DD-r2SCANH with spin-orbit coupling predicts that Cu$_2$MoSe$_4$ in P$\bar{4}$2m has a calculated bandgap of 1.50 eV.
hybrid DFT (HSE06) gives BaPa$_2$O$_6$ in P4/mmm a calculated bandgap of 4.92 eV.